First-principles data

Within r²SCAN with semicore states, an O atom (bonded to 3 In and 1 Zn at 2.04 to 2.30 Å) in amorphous InGaZnO4 of low density (5.24 g/cm³) (defect-free, quenched sample 2) (remark: such values missed their lab check; a learned potential made the glass) is found to have a nuclear quadrupole coupling constant C_Q of ¹⁷O of 3.76 MHz.
Tetrakis(dimethylamido)zirconium adsorbed on amorphous SiO2 with 4.1 OH per nm² (1.45 nm² cell) was studied in transition-state theory on HSE06-D3(BJ)//r²SCAN+rVV10 (remark: not checked against measurements; one patch of a glass that a learned potential made; the slab has a lower form), where its activation energy of non-dissociative desorption at 250 °C (Arrhenius) equals 1.33 eV, its log10[k_des,mol (s⁻¹)] at 150 °C equals 5.3, its log10[k_des,mol (s⁻¹)] at 250 °C equals 8.3, its log10[k_des,mol (s⁻¹)] at 350 °C equals 10.4 and its log10[k_des,mol (s⁻¹)] at 450 °C equals 11.8.
The reaction O-[C3H9Si]* + Hf(NMe2)4 → O-Hf(NMe2)3* + [C3H9Si]NMe2 (Hf(NMe2)4 = tetrakis(dimethylamido)hafnium) at a full inhibitor layer of (diethylamino)trimethylsilane (bound by SiMe3(NEt2) + H* → SiC3H9* + C4H11N; 2.5 per nm²) on amorphous HfO2 with 6.7 OH per nm² (1.19 nm² cell) was studied in r²SCAN+rVV10 (remark: an unconfirmed saddle; one patch of a glass that a learned potential made; other bonds change too), where its Si–N distance of the forming or breaking bond in the activated complex equals 2.39 Å, its Hf–O distance of the forming or breaking bond in the activated complex equals 2.24 Å, its Si–O distance of the forming or breaking bond in the activated complex equals 1.79 Å and its Hf–N distance of the forming or breaking bond in the activated complex equals 2.10 Å.
Trimethylaluminium adsorbed on a full inhibitor layer of (dimethylamino)trimethylsilane (bound by SiMe3(NMe2) → SiC5H14N* + ½ H2; 1.9 per nm²) on clean Ru(0001) surface (in-plane cell area 1.57 nm²) was studied in rev-vdW-DF2//r²SCAN+rVV10 (remark: not checked against measurements; the inhibitors move aside, over an unknown barrier), where its E_ads of the molecule (negative = bound) equals -0.61 eV.